Calculated properties

monoclinic HfO2 (P21/c), C on O's site next to interstitial H, on the O site with 3 Hf neighbours at a mean 2.08 Å, net spin 1 μB at charge +2 and 0 μB at charge +1 by DD-r2SCAN (remark: it has rearranged away from the named sites; one charge is never the lowest (negative U); such values missed their lab check) -> PL FWHM (0 K, electron capture, initial charge +2) 0.54 eV